First-principles data

Within DFT (PBEsol), AgCuAl<sub>3</sub> intermetallic (space group P3m1, no. 156) ((0001) biaxial strain, ε<sub>∥</sub> = -2.4%, ε<sub>⊥</sub> = 0) is found to have an average distance from each atom to its closest neighbor of 2.478 angstrom, a minimum first-shell coordination distance d<sub>min</sub> of Al of 2.417 angstrom and a maximum first-shell Al–neighbour separation r<sub>max</sub> of 3.178 angstrom.

hcp Rh (space group P63/mmc) was studied in DFT (PBE) (remark: without LO-TO splitting), where its highest-frequency Γ mode without LO–TO splitting equals 236 cm^-1.